rhombohedral MoS2, shear strain of +0.75% between the [0001] and [11-20] directions | LDA | lowest optical phonon frequency at Γ (imaginary shown as negative): 291.9 1/cm
SnSi2O6 [C2, no. 5], biaxially strained by +0.8% in the (001) plane | PBEsol | electron effective mass: 0.57 m_e